First-principles data

Ag2CdGeTeS3 (111) surface (space group #8); r2SCAN+rVV10; surface energy σ 0.47 J m-2
Nb3Ni2Si (space group Fd-3m); r²SCAN; total magnetic moment per atom 0.00 μB per atom
La2Pd7Al12 (space group #174); r²SCAN; calculated band gap Eg 0.00 eV
Ti5O (21-1) surface (space group #15); r²SCAN; vacuum work function 3.45 eV
Sr2Mg7 (space group R-3m); r²SCAN; B0 30 GPa
Y2InGaGe (001) surface (space group #26); r²SCAN; surface energy σ 1.17 J m-2
double perovskite Ca2ScSbO6; HSE; calculated min. direct gap 6.03 eV
CaS2O7 (space group #14); HSE; calculated min. direct gap 7.75 eV
ZnSb4(NH3)6S7 (space group #2); G₀W₀@r2SCAN; calculated QP gap at the G0W0 level 2.92 eV
Sc3Ag4Al4 (110) surface (space group #71); r²SCAN; surface energy σ 1.31 J m-2
Sm3SbO7 (space group #63); r²SCAN; crystal density 7.34 g/cc; formation energy ΔEcp relative to the most competing phases -66 meV/atom
GaPb2Sb (213) surface (space group #122); r2SCAN+rVV10; surface energy σ 0.54 J m-2